First-principles data

[AM05] thortveitite (Sc2Si2O7) (C2/m), (110) surface, 15.1 Å film: electron affinity = 2.9 eV
[revTPSS] hexagonal GeSb4Te7 (P-3m1): calculated gap between filled and empty levels = 0.147 eV
[SevenNet-0+D3(BJ) (machine-learned potential)] tetragonal Ga2AlN3 (#119), neutral antisite Ga on the Al sublattice, 30-atom cell, from the pure elements: defect formation energy = 1.9 eV
[r²SCAN] Y2ScInF12 (I-42m): volume = 19 Å³/atom
[PBE] orthorhombic CoNiSi2 (#25), (110) facet, 8.7 Å film: surface energy = 1.2 J/m2
[PET-OMat-S (machine-learned potential)] tetragonal Pb2SSe (#123), (110) facet, 11.9 Å film: surface energy = 0.1 J/m2
[LDA] tetragonal CuInSn2P4 (#82), neutral antisite Sn on the Cu sublattice, 32-atom cell, from the pure elements (remark: doubtful: it includes the strain energy of another functional's geometry): defect formation energy = 2.5 eV
[PET-OMat-S+D3(BJ) (machine-learned potential)] 1T-HfS2 (P-3m1), Cl substituting for S, 1 in 18: substitution energy = -0.5 eV